Relaxed structures from a DFT study of H2O2 adsorbed on bare GaAs(110)

They can include metastable forms and reference structures, such as a clean host or a free molecule. Learned potentials proposed many of the starting structures, and made any amorphous part.

A slab (As30Ga30H2O2), relaxed in r2SCAN+rVV10 with the first 24 atoms held:
64
Lattice="11.9803 0 0 0 11.2952 0 0 0 25" pbc="T T F"
As 1.997 1.584 5
As 5.99 1.583 5.001
As 9.984 1.584 5
As 1.997 7.231 5
As 5.99 7.231 5
As 9.984 7.231 5
Ga 0 0.397 5.671
Ga 3.993 0.396 5.671
Ga 7.987 0.396 5.671
Ga 0 6.044 5.671
Ga 3.993 6.044 5.671
Ga 7.987 6.044 5.671
Ga 1.996 2.787 7.159
Ga 5.99 2.787 7.159
Ga 9.984 2.787 7.159
As 0 4.211 7.239
As 3.993 4.21 7.239
As 7.987 4.21 7.239
Ga 1.997 8.434 7.158
Ga 5.99 8.434 7.159
Ga 9.984 8.434 7.158
As 0 9.858 7.238
As 3.994 9.858 7.238
As 7.987 9.858 7.238
As 1.996 1.432 9.233
Ga 0.041 5.646 9.214
Ga 3.953 5.647 9.214
Ga 7.987 5.636 9.225
As 5.966 7.034 9.188
As 10.009 7.032 9.186
As 1.996 7.125 9.245
Ga -0.001 11.291 9.242
Ga 3.993 11.292 9.241
Ga 7.989 0.028 9.254
As 5.984 1.444 9.252
As 9.991 1.446 9.251
As 7.992 9.664 11.093
As 0.015 4.238 11.204
As 3.976 4.241 11.206
As 7.988 4.226 11.222
Ga 10.033 8.346 11.244
Ga 5.945 8.353 11.245
Ga 1.996 2.797 11.3
Ga 5.974 2.834 11.307
Ga 9.999 2.827 11.313
Ga 1.995 8.486 11.338
As 4.02 9.882 11.255
As 11.951 9.884 11.258
O 8.002 10.272 12.748
Ga 4.018 0.441 12.824
Ga 11.941 0.44 12.835
Ga 0.009 6.051 12.793
Ga 3.984 6.055 12.794
Ga 7.991 6.054 12.792
Ga 7.989 0.681 13.407
As 1.993 1.598 13.456
As 5.861 1.831 13.537
As 10.106 1.838 13.544
As 1.996 7.248 13.479
As 5.987 7.24 13.454
As 9.991 7.24 13.455
H 7.951 9.984 14.819
O 7.955 10.86 15.247
H 7.113 10.933 15.712
